Ag1 Cu1 In4 Sn4 in Amm2, No. 38 was studied in PET-OMAD-S (machine-learned potential) (remark: doubtful: the cell and its end members may not have kept one structure), where its energy of mixing ΔE<sub>mix</sub> (reference states: AgIn<sub>2</sub>Sn<sub>2</sub> and CuIn<sub>2</sub>Sn<sub>2</sub>, both in space group Fmm2) equals 9.954 meV/atom.